Calculations on a (100)-oriented surface of BaCrS<sub>2</sub> (P4/nmm) (film thickness 9.1 Å) with PBEsol+DMFT yield a largest long-lived d-shell local moment in the paramagnetic state of 4.108 Bohr magnetons and a maximum instantaneous local moment of a d shell of 4.219 Bohr magnetons.
With PBEsol+DMFT, we obtain for Cu<sub>3</sub>BiO<sub>4</sub> (Pm-3n) a largest long-lived d-shell local moment in the paramagnetic state of 0.182 Bohr magnetons and a maximum instantaneous local moment of a d shell of 0.659 Bohr magnetons.
Calculations on CdCl2-type cobaltous chloride (R-3m) with PBEsol+DMFT yield a largest long-lived d-shell local moment in the paramagnetic state of 2.875 Bohr magnetons and a maximum instantaneous local moment of a d shell of 2.897 Bohr magnetons.
Calculations on a Co atom occupying a Cu lattice site (CoCu) in IrCu<sub>2</sub> (P-3m1) (1/18 substitution) with PBEsol+DMFT yield a largest long-lived d-shell local moment in the paramagnetic state of 1.204 Bohr magnetons and a maximum instantaneous local moment of a d shell of 1.694 Bohr magnetons.
With PBEsol+DMFT, we obtain for a neutral Ti vacancy (site 1 of 2) in Zr2Ti2CrN5 (R3m) (40-atom cell) a largest long-lived d-shell local moment in the paramagnetic state of 2.559 Bohr magnetons and a maximum instantaneous local moment of a d shell of 2.865 Bohr magnetons.
Calculations on the neutral Hf vacancy (VHf) (site 2 of 2) in Hf<sub>2</sub>NbCr<sub>2</sub>C<sub>5</sub> (R3m) (supercell of 40 atoms) with PBEsol+DMFT yield a largest long-lived d-shell local moment in the paramagnetic state of 1.367 Bohr magnetons and a maximum instantaneous local moment of a d shell of 2.276 Bohr magnetons.
Calculations on Ti2PtPdGa2 (P-6m2) with PBEsol+DMFT yield a largest long-lived d-shell local moment in the paramagnetic state of 0.251 Bohr magnetons and a maximum instantaneous local moment of a d shell of 1.629 Bohr magnetons.
With PBEsol+DMFT, we obtain for Hf<sub>6</sub>FeTe<sub>2</sub> (P31m) a largest long-lived d-shell local moment in the paramagnetic state of 0.238 Bohr magnetons and a maximum instantaneous local moment of a d shell of 1.742 Bohr magnetons.
With PBEsol+DMFT, we obtain for the neutral Se vacancy (VSe) (next to 2 Mn) in CsGdMnSe<sub>3</sub> (Cmcm) (supercell of 36 atoms) (remark: not the ground state) a largest long-lived d-shell local moment in the paramagnetic state of 4.691 Bohr magnetons and a maximum instantaneous local moment of a d shell of 4.726 Bohr magnetons.
Calculations on a (0001)-oriented surface of Ti<sub>2</sub>Pd<sub>2</sub>Sn (R-3m) (film thickness 9.5 Å) with PBEsol+DMFT yield a largest long-lived d-shell local moment in the paramagnetic state of 0.371 Bohr magnetons, a maximum instantaneous local moment of a d shell of 1.692 Bohr magnetons and a quasi-particle mass in units of the bare band mass of 1.343.
With PBEsol+DMFT, we obtain for BiCrS<sub>3</sub> (P-1) a largest long-lived d-shell local moment in the paramagnetic state of 3.131 Bohr magnetons and a maximum instantaneous local moment of a d shell of 3.331 Bohr magnetons.
With PBEsol+DMFT, we obtain for a (110)-oriented surface of V<sub>2</sub>MnRu<sub>3</sub> (P4/mmm) (film thickness 8.5 Å) (remark: not the ground state) a largest long-lived d-shell local moment in the paramagnetic state of 3.839 Bohr magnetons and a maximum instantaneous local moment of a d shell of 3.958 Bohr magnetons.
Calculations on LaCoIrGe2 (I-4m2) with PBEsol+DMFT yield a largest long-lived d-shell local moment in the paramagnetic state of 0.277 Bohr magnetons, a maximum instantaneous local moment of a d shell of 1.447 Bohr magnetons and a quasi-particle mass in units of the bare band mass of 1.281.
With PBEsol+DMFT, we obtain for HfV<sub>2</sub>B<sub>6</sub> (P6/mmm) a largest long-lived d-shell local moment in the paramagnetic state of 0.245 Bohr magnetons, a maximum instantaneous local moment of a d shell of 1.796 Bohr magnetons and a quasi-particle mass in units of the bare band mass of 1.238.
With PBEsol+DMFT, we obtain for a Ti atom occupying a Cu lattice site (TiCu) in stannite CZGeS (I-42m) (1/10 substitution) a largest long-lived d-shell local moment in the paramagnetic state of 1.725 Bohr magnetons and a maximum instantaneous local moment of a d shell of 2.053 Bohr magnetons.
Calculations on a (100)-oriented surface of MnIr<sub>2</sub>Co (I-4m2) (film thickness 3.6 Å) with PBEsol+DMFT yield a largest long-lived d-shell local moment in the paramagnetic state of 3.968 Bohr magnetons and a maximum instantaneous local moment of a d shell of 4.058 Bohr magnetons.